DFT results

Crystal  Space group  Method  Remark  Result  measured
Mo0.75W0.25Se2 on PtSeTe  -  r2SCAN+rVV10 with HSE06 band edges  -  electron barrier from the lower sheet into the upper 0.0249 eV  -
Pm$\bar{3}$m ScPt$_3$(100)/P4$_2$/mmc PtS(112) interface  -  r2SCAN+rVV10  -  shortest distance across 2.26 Å; interface dipole -0.584 eV  -
I$\bar{4}$2m Zr$_3$GeO$_8$(001) covered by P4$_2$/nmc HfO$_2$(001)  -  r2SCAN+rVV10 with HSE06 band edges  -  valence offset (film less substrate) 0.0407 eV; conduction offset (film less substrate) 0.630 eV  -
Pm$\bar{3}$m BaZrO$_3$(100) covered by Fm$\bar{3}$m CaO(100)  -  r2SCAN+rVV10 with HSE06 band edges  -  valence offset (film less substrate) 0.391 eV; conduction offset (film less substrate) 1.02 eV  -
Si(111) with an Y$_5$Si$_3$ overlayer  -  r²SCAN  -  interface energy 0.470 J/m²  -
P4$_2$/mnm GeO$_2$(110)/I$\bar{4}$2d CuInSe$_2$(101) interface  -  r2SCAN+rVV10  -  work of separation 0.839 J/m²; shortest distance across 2.26 Å; interface dipole 0.629 eV  -
Mg2ZrN2  P-3m1  vdW-DF-cx  -  magnetic moment 0.00 μB/atom  -
Fddd Sc$_2$Se$_3$(001) covered by Cmc2$_1$ HfGeTe$_4$(010)  -  r2SCAN+rVV10 with HSE06 band edges  -  valence offset (film less substrate) 0.481 eV; conduction offset (film less substrate) -0.116 eV  -
P4$_2$/mnm IrO$_2$(101)/Fm$\bar{3}$m Rh(111) interface  -  r2SCAN+rVV10  -  work of separation 3.13 J/m²; shortest distance across 1.96 Å; contact potential 0.100 eV  -
P6/mmm TaB$_2$(0001)/P6$_3$mc GaN(0001)A interface, fit 2  -  r2SCAN+rVV10  this method failed a lab check: work of separation  work of separation 4.65 J/m²  -
InGaAs (In fraction 0.125)–Al$_{0.5625}$Ga$_{0.4375}$As$_{0.9375}$Sb$_{0.0625}$ heterointerface grown on In$_{0.125}$Ga$_{0.875}$As(001)  -  HSE06 + spin-orbit coupling  -  electron barrier from the first layer into the second 0.565 eV; hole barrier from the first layer into the second 0.214 eV; theoretical first layer's gap 1.05 eV; theoretical second layer's gap 1.83 eV  -
Ni(001)/anatase-type TiO$_2$(101)  -  r2SCAN+rVV10 with HSE06 band edges  -  electron barrier 0.219 eV  Ni on TiO2 (rutile): Schottky barrier for electrons = 1.1 eV (film, 298 K, effective barrier, thermally grown oxide on Ti, current-voltage)
P$\bar{3}$m1 Sc$_2$C(0001)/Pm$\bar{3}$n V$_3$Ge(111) interface  -  r2SCAN+rVV10  -  work of separation 2.90 J/m²; shortest distance across 2.74 Å; contact potential 0.0247 eV  -
LaPt gate electrode on a-ZrO$_2$  -  r²SCAN  a learned potential made the glass  work function of the parted electrode 2.76 eV; unrelaxed work of separation 3.35 J/m²  -
P4$_2$/mnm SnO$_2$(101)/P3$_1$21 GeO$_2$(10$\bar{1}$0) interface  -  r2SCAN+rVV10  -  shortest distance across 1.76 Å  -
Fm$\bar{3}$m Au(111)/P$\bar{3}$m1 MgBr$_2$(0001) interface  -  r2SCAN+rVV10  -  shortest distance across 3.39 Å; interface dipole 0.680 eV  -